Simulation summary

- a-InGaZnO4 (low density, 4.75 g/cc), O atom (bonded to 1 In and 2 Zn; 2.84 Å from the defect) at an O vacancy holding two H (charge +2; as one H on metal and a hydroxyl; the missing O was bonded to 1 Ga and 2 Zn; nearest metals Ga at 1.8 Å, Zn at 2.5 Å, Zn at 2.8 Å, In at 3.1 Å and Ga at 3.7 Å): DFT-r2SCAN (remark: not checked against measurements; a learned potential made the glass; without the cell's charged background, about 0.2 eV higher per unit of positive charge; with the core hole its sign may differ) initial-state O 1s binding-energy shift (relative to its element's mean in the defect-free film) 0.09 eV, initial-state O 1s binding-energy shift (relative to the same atom without the defect) 0.63 eV
- surface-hydroxylated (0001) α-Al2O3 (areal density of bridging OH = 15.3 nm⁻²), C atom (in C9H24HfN3; bonded to 2 H, N and C; one of 3 alike) of the adsorbed product of the step O-H* + Hf(NEtMe)4 → O-Hf(NEtMe)3* + HNEtMe, adsorbate coverage of 0.73 per nm²: PBEsol ΔSCF on r2SCAN+rVV10 geometries (remark: its lab check passed, but had no case like this; the product may have lower forms) core-level C 1s binding energy (from the vacuum level of the adsorbate-free surface, calibrated to one measured line) 289.30 eV
- aqueous cleavage of the Sn-O bond of Sn(OH)3-OSn(OH)2CH3 (a cluster model of a tin-oxo resist) by H2O2 (keeping its O-O bond), explicit solvation by 3 further H2O, 1 mol dm⁻³ etchant, mechanism in which the metal first coordinates the new ligand: r2SCAN-D4/SMD//B3LYP-D4 (remark: this method missed its lab check; includes the metal's uptake of water; the metal may hold too few waters; forms with a further bridge, which can be much lower, were left out) Gibbs energy of the reactant complex relative to the separated reactants (25 °C) -51.1 kJ/mol, Gibbs energy of the first transition state relative to the separated reactants (Sn-O forms, 25 °C) -14.1 kJ/mol, Gibbs energy of the first intermediate relative to the separated reactants (with the bond whole and a new group other than water on the metal, 25 °C) -53.8 kJ/mol, Gibbs energy of the second transition state relative to the separated reactants (2 H transfers, 25 °C) -48.8 kJ/mol, Gibbs energy of the second intermediate relative to the separated reactants (with the bond whole and a new group other than water on the metal, 25 °C) -50.1 kJ/mol, Gibbs energy of the product complex relative to the separated reactants (25 °C) -12.1 kJ/mol
- gaseous GaF2⁺, singlet, cation of: gallium difluoride: ωB97X-D3(BJ) harmonic wavenumber (mode 1 of 4 in ascending order) 171 cm-1, harmonic wavenumber (mode 2 of 4 in ascending order) 174 cm-1, harmonic wavenumber (mode 3 of 4 in ascending order) 739 cm-1, harmonic wavenumber (mode 4 of 4 in ascending order) 929 cm-1
- gaseous VCp, name: (cyclopentadienyl)vanadium: PBE0-D3(BJ)//ωB97X-D3(BJ) vertical ionization energy 5.70 eV, adiabatic ionization energy 5.64 eV
- In-Ga-Zn oxide (amorphous, 3:1:2 metal atomic ratio), H atom (neighbours In at 1.86 Å (which has 4 O), In at 2.01 Å (5 O); nearest O at 2.75 and 2.77 Å) at an O vacancy holding two H (charge +1; as two H on metals; the missing O was bonded to 2 In, 1 Ga and 1 Zn; nearest metals In at 2.1 Å, In at 2.1 Å, Ga at 2.3 Å, Zn at 2.8 Å and Ga at 3.3 Å): HSE06 on r2SCAN geometries (remark: a learned potential made the glass; this form is never the stable one in HSE06) isotropic ¹H hyperfine coupling 2.6 MHz, principal ¹H hyperfine value (smallest in size) 0.4 MHz, principal ¹H hyperfine value (middle in size) 0.9 MHz, principal ¹H hyperfine value (largest in size) 6.5 MHz
- CH3CHCHC(a) → CH3CCHC(a) + H(a) on the Al-terminated (001) face of θ-CuAl2: optB88-vdW//rev-vdW-DF2 (remark: the same calculation in rev-vdW-DF2 missed its lab check) activation barrier from the adsorbed reactant 1.33 eV
- surface reaction CH3CH_ads → CH3C_ads + H_ads on single-crystal Ru(0001): RPBE//rev-vdW-DF2 (remark: not checked against measurements) reaction energy (each species adsorbed separately) -0.69 eV
- the bcc W(110) / 2 atomic planes of rock-salt TiN(001) / bcc W(110) junction, listed from the bottom up, matched at 15:12:15 surface cells, strained by up to 2.2%, each crystal's close-packed rows turned from the last one's by 8° then 8°: LAK + Landauer transport (remark: the same calculation in r2SCAN missed its lab check on sharp joins of pure metals; an idealized interface) specific resistance 2.45 fΩ m², mean electron reflection probability 63.0 %, Landauer conductance per area 0.2572 ×10¹⁵ S/m²
- Cu2Al3 [P-3m1, no. 164], point defect Cu(i): PBEsol + defect scattering theory (remark: not checked against measurements) residual resistivity in the dilute limit (averaged over directions) 3.74 μΩ cm per at.%
- dried amorphous SiO2, with strained, exposed Si and 1.4 free OH per nm², C atom (in C3H5O2; bonded to 2 O and C) of reacted EtCOOH (split into C3H5O2 (on Si) and H (on O)), coverage 0.69 per nm²: r2SCAN+rVV10 (remark: one small patch, and a learned potential made the glass; the surface is metastable, as it has a lower form; other products may be lower) shortest bond length C-O 1.21 Å, longest bond length C-O 1.36 Å, bond length C-C 1.50 Å, height above the adsorbate-free surface's top heavy atom 1.0 Å
- aqueous conversion of [Cu(NH3)2(OH)(H2O)2]⁺ (square pyramidal, doublet) to [Cu(NH3)2(OH)(H2O)]⁺ (square planar, doublet), balanced with H2O(l): r2SCAN-D4/SMD//B3LYP-D4 with no outer waters (remark: not checked against measurements) standard Gibbs energy change at 25 °C -1.1 kJ/mol
- sinoite (Si2ON2), point defect Mo(i): DFT-HSE06 distance from the Mo atom to its nearest neighbour, O (charge +3) 2.08 Å, distance from the Mo atom to its nearest neighbour, O (charge +2) 2.19 Å, distance from the Mo atom to its nearest neighbour, O (charge +1) 2.31 Å, distance from the Mo atom to its nearest neighbour, N (charge 0) 2.22 Å, distance from the Mo atom to its nearest neighbour, N (charge -1) 2.21 Å, distance from the Mo atom to its nearest neighbour, N (charge -3) 2.23 Å
- wurtzite GaN [P63mc, no. 186], point defect Ga(N), defect charge 0, total spin 1, approximate point group C3v: PBEsol on HSE06 geometries net spin on all the Ga atoms 1.28 electrons, net spin on all the N atoms 0.72 electrons
- H-loss channel forming GeCl⁻ in DEA to gaseous GeHCl: CCSD(T)//ωB97X-D3(BJ) (remark: not checked against measurements) thermochemical threshold energy at 0 K 1.50 eV
- Si(111), with one H on each top Si atom, after adsorbing 1.7 H per nm², removal of one surface atom as SiH2(g), 1.15 nm² cell: HSE06//r2SCAN+rVV10 (remark: not checked against measurements; a rebuilt layer, which a real surface needn't reach; an upper bound) removal energy (at the easiest site found, with any ligands taken from the surface) 4.50 eV
- gas-phase electron-impact dissociative ionization La(NH2) + e⁻ → NH2⁺ + La + 2e⁻: PBE0-D3(BJ)//ωB97X-D3(BJ) (remark: not checked against measurements; an atom's spin-orbit lowering may be too small) thermochemical threshold energy at 0 K 15.03 eV
- H3PO4-induced Si–N scission of Si(OSiH3)2(NH2)-NHSiH3 (SiON cluster model) in water, microsolvated by 3 extra waters, 1 mol/L etchant, associative route: PBE0-D3(BJ)/SMD//B3LYP-D4 (remark: this method missed its lab check) Gibbs energy of the reactant complex relative to the separated reactants (25 °C) -1.9 kJ/mol, Gibbs energy of the first transition state relative to the separated reactants (Si-O forms, 25 °C) 22.1 kJ/mol, Gibbs energy of the first intermediate relative to the separated reactants (adduct, 25 °C) -9.6 kJ/mol, Gibbs energy of the second transition state relative to the separated reactants (2 H transfers, 25 °C) 5.6 kJ/mol, Gibbs energy of the second intermediate relative to the separated reactants (adduct, 25 °C) -19.7 kJ/mol, Gibbs energy of the third transition state relative to the separated reactants (Si-N breaks, 25 °C) -4.8 kJ/mol
- gas-phase reaction e + Ni(CO)2(OH2) → CO⁺ + Ni(CO)(OH2) + 2e: ωB97M-V//ωB97X-D3(BJ) (remark: not checked against measurements) thermochemical threshold energy at 0 K 15.28 eV
- Ta [Im-3m], free-standing 1.16 nm thick (100) film, 7 atomic layers, 300 K, current along [001]: PBEsol on rescaled r2SCAN geometries (remark: not checked against measurements) ballistic conductance per width (Fermi level shifted by -0.2 eV) 18.5 G₀/nm, ballistic conductance per width (Fermi level shifted by -0.1 eV) 17.2 G₀/nm, ballistic conductance per width (Fermi level shifted by +0.1 eV) 14.7 G₀/nm, ballistic conductance per width (Fermi level shifted by +0.2 eV) 12.5 G₀/nm
- reaction 3 Mo(PF3)6(g) + 1/3 Si3H8(g) → Mo3Si(s) + 18 PF3(g) + 4/3 H2(g): ωB97M(2) with measured sublimation enthalpies and rev-vdW-DF2's formation energy of the solid (remark: the same calculation in ωB97M-V missed its lab check) reaction enthalpy at 298 K 7.49 eV
- CsCl-type ScPt, structure optimized with r2SCAN: r2SCAN + spin-orbit coupling + Boltzmann transport with a constant mean free path (remark: the same calculation in r2SCAN missed its lab check; the lattice has imaginary phonons at 295 K in one or more functionals) apparent carrier density from the size of the mean Hall coefficient at 295 K 13.5 ×10²² cm⁻³, Hall mobility at 295 K per nm of mean free path 0.557 cm²/(V s)
- the reaction Ta(CH3)(NH)Cl2* + H* → Ta(NH)Cl2* + CH4* on N-terminated ε-TaN(10-11): rev-vdW-DF2 (remark: this method missed its lab check; the barrier may be far too high, as the path may not begin at the reactant's lowest pose) activation barrier from the separately adsorbed reactants 1.47 eV
- Ir(C2H4)2(acac)/Ir(111) adsorption system, acac: acetylacetonate: r2SCAN+rVV10//rev-vdW-DF2 (remark: the same calculation in rev-vdW-DF2 missed its lab check on binding energies) harmonic free energy of adsorption at 10 Pa (200 °C) -1.48 eV, harmonic free energy of adsorption at 10 Pa (300 °C) -1.15 eV, harmonic free energy of adsorption at 10 Pa (400 °C) -0.83 eV
- the reaction Rh(C2H5)Cl2* → Rh(C2H4)Cl2* + H* on Al/Rh-terminated RhAl(110): rev-vdW-DF2 (remark: this method missed its lab check) activation barrier from the adsorbed reactant 0.93 eV
- B + Zr system (two neutral atoms in free space), lowest-energy state found, separate α and β spatial orbitals: scalar-relativistic r2SCAN expectation value of S² (0.125 Å apart) 3.75, expectation value of S² (0.15 Å apart) 3.75, expectation value of S² (0.2 Å apart) 3.75, expectation value of S² (0.25 Å apart) 3.75, expectation value of S² (0.3 Å apart) 3.75, expectation value of S² (0.35 Å apart) 3.75
- In-Ga-Zn oxide (amorphous, 1:1:4 metal atomic ratio), O atom (bonded to 1 Ga and 3 Zn; 3.99 Å from the defect) at an O vacancy (charge 0; the missing O was bonded to 4 Zn; nearest metals Zn at 1.7 Å, Zn at 1.8 Å, Zn at 2.0 Å, Zn at 2.1 Å and Zn at 2.8 Å): LAK on r2SCAN geometries (remark: such values missed their lab check; a learned potential made the glass) quadrupole coupling C_Q of ¹⁷O -1.24 MHz
- clean Si(100)-p(2×2) with buckled dimers vs. amorphous HfO2 with 6.7 OH/nm², initial uptake of PCl3 with no inhibitor, p_precursor = 10 Pa: transition-state theory on rev-vdW-DF2//r2SCAN+rVV10 (no better than guessing on published processes) (remark: this method missed its lab check on sticking probabilities; first steps on ideal surfaces, not a film's selectivity; one patch of a glass that a learned potential made; this approach missed its lab check on selectivity; uptake on bare Si may be too high) log10 of the uptake rate on bare Si over that on HfO2 (400 °C) 4.3, log10 of the uptake rate on bare Si over that on HfO2 (500 °C) 4.4, log10 of the uptake rate on bare Si over that on HfO2 (600 °C) 4.2
- elementary step SiH4(ads) + Cl(ads) → SiH3(ads) + HCl(ads) on the Si-terminated (10-12) surface of NbSi2: r2SCAN+rVV10//rev-vdW-DF2 (remark: not checked against measurements) reaction energy (each species adsorbed separately) 1.25 eV
- the aqueous cleavage of the Si-N bond of Si(CH3)2(NH2)-NHSiH3 (a cluster model of SiCN) by acid hydrolysis with H3O⁺, 3 further explicit waters, etchant at 1 mol/L, associative path: ωB97M-V/C-PCM//B3LYP-D4 (remark: this method missed its lab check) Gibbs energy of the product complex relative to the separated reactants (25 °C) -62.9 kJ/mol
- CH on Mo(110) with 10.7 preadsorbed O atoms per nm², 1.12 nm² of surface per periodic cell: rev-vdW-DF2 (remark: the layer has a lower arrangement that the search missed) net Bader charge on the adsorbate -0.93 e, work function change on adsorption 0.04 eV, highest harmonic wavenumber of the adsorbate 2908 cm-1
- gas-phase reaction SiH3N(CH3)2 + HCOOH → SiH3OCHO + HN(CH3)2: ωB97M-V//ωB97X-D3(BJ) Eckart tunneling factor at the highest transition state (100 °C) 1, Eckart tunneling factor at the highest transition state (200 °C) 1, Eckart tunneling factor at the highest transition state (300 °C) 1, Eckart tunneling factor at the highest transition state (400 °C) 1